Calculated properties

We ran r²SCAN+rVV10 on a surface Zn atom (bonded to 3 O, and to N of the adsorbate; 1.6 Å below the adsorbate-free surface's top heavy atom) beside reacted SiH3(NMe2) (split into C2H8NSi (on O and Zn) and H (on Ga)) on bare, unpassivated amorphous InGaZnO₄ (at a coverage of 0.86/nm²) (remark: one small patch, and a learned potential made the glass; other products may be lower) and found that its shortest bond length Zn-O is 1.92 Å, its longest bond length Zn-O is 2.05 Å and its bond length Zn-N (to the adsorbate) is 2.09 Å.

When the reaction O-SiCl3* + H2O → O-SiCl2(OH)* + HCl (co-reactant's ligand exchange; following O-H* + SiCl4 → O-SiCl3* + HCl; the grafted Si is bonded to one O of the surface) on hydroxylated (101) surface of α-cristobalite SiO₂, 4.9 OH nm⁻², all single silanols (surface cell area 1.63 nm²) is calculated with rev-vdW-DF2//r²SCAN+rVV10 (remark: r2SCAN+rVV10 missed its lab check on barriers; a higher saddle may lie on the way), the activation barrier (from the adsorbed state) is 0.75 eV, the transition-state energy (relative to the separated reactants) is 0.06 eV and the reverse barrier (from the adsorbed products) is 0.82 eV.